Q: What does DFT (r2SCAN) give for interstitial hydrogen in amorphous indium gallium oxide (In:Ga = 3:1) (site average, O bonded to 2×In + 2×Ga) (remark: a learned potential made the glass; not checked against measurements)?
A: The energy relative to the average O site (charge +1) is 0.25 eV.